DFT results

Within LDA, ScBSe3(100) surface (I-4m2, No. 119) (3.6 Å thick film) is found to have an electron affinity of 4.88 eV.
A 2D sheet of Sb2Te3 (Pnma, No. 62) (3-layer) was studied in HSE06@PBE, where its electron affinity equals 4.07 eV.
The (100) surface plane of Ga2AlAs3 (gallium aluminum arsenide) (Imm2, No. 44) (4.0 Å thick film) was studied in LDA, where its electron affinity equals 3.90 eV.
Within GGA-PBEsol, ordered Si0.5Sn0.5(010) surface (Cm, No. 8) (H-capped slab of thickness 4.2 Å) is found to have an electron affinity of 3.17 eV.
A 2D sheet of Bi3SbTe6 (Cm, No. 8) (3-layer) was studied in PBE+D4 (remark: doubtful), where its electron affinity equals 4.48 eV.
B3 TiC(110) surface (8.3 Å thick film) was studied in LAK, where its electron affinity equals 3.31 eV.
A 2D sheet of GaTe (gallium telluride) was studied in GGA-PBE, where its electron affinity equals 3.87 eV.
Within HSE06@PBE, the (0001) surface of SnO2 (P3221) (6.4 Å film) is found to have an electron affinity of 6.48 eV. Experimentally, SnO2 (rutile, P42/mnm) has an electron affinity of 4.5 eV (approximate, from conduction band minimum versus vacuum).
A sheet of GeSb2Se4 (R3m) (1 layer) was studied in LDA (remark: doubtful), where its electron affinity equals 5.70 eV.
AlBAs2(11-20) surface (R3m, No. 160) (16.7 Å thick film) was studied in GGA-PBE, where its electron affinity equals 4.38 eV.
tetragonal KHF2(100) surface (10.9 Å thick film) was studied in r²SCAN, where its electron affinity equals 0.86 eV.
A 2D sheet of ordered GeS0.5Se0.5 (Pmc2_1, No. 26) (4-layer) was studied in rev-vdW-DF2 (remark: doubtful), where its electron affinity equals 3.70 eV.
A 2D sheet of BN (Fmm2, No. 42) (5-layer) was studied in LDA, where its electron affinity equals 1.98 eV. As measured, BN (cubic, F-43m) has an electron affinity of -0.3 eV.
The (100) surface plane of Ag2Se (silver selenide) (Cmcm, No. 63) (9.0 Å thick film) was studied in RPBE, where its electron affinity equals 4.33 eV.
A thin film exposing the (10-10) face of MgCd2Zn3O6 (magnesium cadmium zinc oxide) (approximately 10 Å in thickness, {11-20}-oriented in the parent hexagonal frame, mercury in place of the outermost cadmium) was studied in LDA, where its electron affinity equals 5.25 eV.
A 2D sheet of BiSbTe3 (R3m, No. 160) (3-layer) was studied in PBE+D3(BJ) (remark: doubtful), where its electron affinity equals 4.33 eV.
The (11-20) surface of ZnSnPAs (R3m) (4.1 Å film) was studied in GGA-PBEsol, where its electron affinity equals 4.24 eV.
A thin film exposing the (10-10) face of MgO (magnesium oxide) (≈12-Å-thick layer) was studied in GGA-PBE, where its electron affinity equals 2.16 eV.
Within LDA, the (010) surface of Si2N2O (Cmc21) (5.5 Å film) is found to have an electron affinity of 4.08 eV.
Within LDA, the (100) surface plane of KLaTi2O6 (potassium lanthanum titanium oxide) (I-42m, No. 121) (10.9 Å thick film) is found to have an electron affinity of 4.13 eV.
ScPO4(100) surface (I-4, No. 82) (11.4 Å thick film) was studied in PBE0, where its electron affinity equals 2.93 eV.
ordered KCl0.5Br0.5(10-10) surface (R-3m, No. 166) (5.1 Å thick film) was studied in HSE06@PBE, where its electron affinity equals 1.32 eV.
The (110) surface plane of GaAs (gallium arsenide) (12.2 Å thick film) was studied in SCAN, where its electron affinity equals 4.09 eV. In experiments on it, the electron affinity is 4.07 eV (single crystal, (110) face, photoelectric threshold minus gap).
The (0001) surface of alpha-Ga2O3 (R-3c) (9.0 Å film) was studied in GGA-PBEsol, where its electron affinity equals 4.06 eV. Experimentally, Ga2O3 (C2/m) has an electron affinity of 4 eV (approximate).